DFT (PBEsol) gives a (010) slab of monoclinic Y4N2Te3 [#12] (4.0 Å film) an E_surf of 0.71 J/m².
r2SCAN+D3(BJ)-ATM gives substitutional S on the Se site (SSe) (site 2 of 10) in a sheet of TiZrHf3Se10 (1 in 20) an energy of substitution of -0.49 eV.
PET-OMat-S (machine-learned potential) gives a (10-10) slab of hexagonal MnNbAs [#189] (11.1 Å film) (remark: not the ground state) an E_surf of 1.74 J/m².
r2SCAN+rVV10 predicts that orthorhombic BiWSc2O8 [#65] has a V/N of 12.4 Å^3/atom.
DFT (r2SCAN) gives a neutral As-on-In antisite (AsIn) (next to 2 As and 2 Sb) in orthorhombic Al5In2AsSb6 [#44] (28-atom cell) a theoretical max. energy gap near EF of 0.378 eV and a theoretical energy of the lowest unoccupied state relative to the highest occupied state of 0.378 eV.
hybrid DFT (HSE06) gives GaGe3C3N [Pm] a Voigt–Reuss–Hill shear modulus of 151.2 GPa, a Hill Young's modulus EH of 360.4 GPa, a νH of 0.192, a theoretical Vickers hardness (Hv, empirical model) of 22.83 GPa, a polycrystalline longitudinal sound velocity of 8.153 km s⁻¹ and a polycrystalline shear wave velocity of 5.035 km s⁻¹.
DFT (r2SCAN) predicts that substitutional P on the C site (PC) (5-fold site) in monoclinic Mg2C3 (magnesium sesquicarbide) [#12] (1 in 24) has an energy of substitution of 1.25 eV.
DFT (PBEsol) gives orthorhombic WMoTi6Si8 [#65] a V/N of 14.2 Å^3/atom.
BEEF-vdW predicts that Sn substituting for Si in La2Fe2GeSi [P4mm] (1 in 4) has a mean density of states in a window of roughly ±0.4 eV centred on EF of 0.926 states/eV per atom.
DFT (PBEsol) predicts that orthorhombic SnSi2Ge3 [#20] has a V/N of 23.5 Å^3/atom.
DFT (r2SCAN) gives a (010) slab of orthorhombic Pt5Ta [#65] (11.8 Å film) a mean density of states in a window of roughly ±0.2 eV centred on EF of 0.677 states/eV per atom.
PET-OMat-S (machine-learned potential) predicts that substitutional Pb on the Al site (PbAl) (site 2 of 3) in monoclinic AlGaP2 [#5] (1 in 9) has an energy of substitution of 2.29 eV.
DFT (r2SCAN) gives orthorhombic TiSiGe [#43] a lattice constant a of 4.911 Å, a unit-cell parameter b of 8.642 Å and a lattice parameter c of 8.424 Å.
DFT (r2SCAN) gives DyCuAl [P-62m] a net magnetization of 1.71 Bohr magnetons per atom. Measurements on it find a saturation moment per atom of 2.89 μB (Fe2P type, printed per rare-earth atom).
DFT (PBEsol) predicts that the (101) surface of YB4 [P4/mbm] (5.2 Å film) has an E_surf of 2.51 J/m².
DFT (r2SCAN) predicts that tetragonal ZnMg5O6 [#123] has a lattice constant a of 2.982 Å and a lattice parameter c of 12.65 Å.